Simulation summary

When Mg3WN4 [I-42m] is calculated with HSE06, the calculated E_g (direct) is 4.40 eV.